Simulation summary

Formula, Symmetry, Functional, Remark, top zone-centre optical mode [cm⁻¹]
YCo3B2, No. 191, DFT (LDA), without LO-TO splitting, 641